Computed values

According to LAK on r2SCAN geometries, a Zn atom (bonded to 4 O; 3.66 Å from the defect) at an O vacancy holding two H (charge 0; as two H on metals; the missing O was bonded to 2 Ga and 1 Zn; nearest metals Ga at 1.8 Å, Ga at 1.9 Å, Zn at 2.5 Å, Ga at 2.6 Å and Zn at 3.2 Å) in a-In–Ga–Zn–O with cation ratio In:Ga:Zn = 1:3:6 (remark: such values missed their lab check; a learned potential made the glass) has a C_Q(⁶⁷Zn) of 13.0 MHz.
According to r2SCAN, a Zn atom (bonded to 4 O at 1.88 to 2.06 Å) in amorphous In-Zn oxide (In:Zn = 1:2) (defect-free, quenched sample 4) (remark: such values missed their lab check; a learned potential made the glass) has a C_Q(⁶⁷Zn) of -18.3 MHz and a quadrupolar asymmetry of 0.77.
According to r2SCAN, a Zn atom (bonded to 5 O; 2.76 Å from the defect) at interstitial H (charge -1; as a hydroxyl; nearest metals Ga at 2.5 Å, Zn at 2.6 Å, Zn at 2.7 Å, Zn at 2.8 Å and Ga at 2.8 Å) in a-GaZnO (Ga:Zn = 1:2) (remark: such values missed their lab check; a learned potential made the glass; metals trap two of the electrons, and in HSE06 such forms are almost never as stable as charge +1; the sign means little, as η is near 1) has a C_Q(⁶⁷Zn) of 19.0 MHz and a quadrupolar asymmetry of 0.95.
According to HSE06 on r2SCAN geometries, a Zn atom (bonded to 4 O at 1.92 to 2.07 Å) in a-InZnO (In:Zn = 1:5) (defect-free, melt-quenched sample 4) (remark: such values missed their lab check; a learned potential made the glass) has a C_Q(⁶⁷Zn) of 16.8 MHz.
According to HSE06 on r2SCAN geometries, a Zn atom (bonded to 4 O at 1.90 to 2.09 Å) (the lower in coupling of 2 such) in a-GaZnO (Ga:Zn = 1:5) (defect-free, melt-quenched sample 5) (remark: such values missed their lab check; a learned potential made the glass) has a C_Q(⁶⁷Zn) of -27.6 MHz.
According to r2SCAN, a Zn atom (bonded to 4 O; 3.82 Å from the defect) at interstitial H (charge +1; as a hydroxyl; nearest metals Zn at 2.3 Å, Zn at 2.5 Å, In at 2.6 Å, In at 2.9 Å and Zn at 2.9 Å) in amorphous In-Zn oxide (In:Zn = 1:3) (remark: such values missed their lab check; a learned potential made the glass; includes a lasting rearrangement of the glass) has a C_Q(⁶⁷Zn) of 20.0 MHz and a quadrupolar asymmetry of 0.38.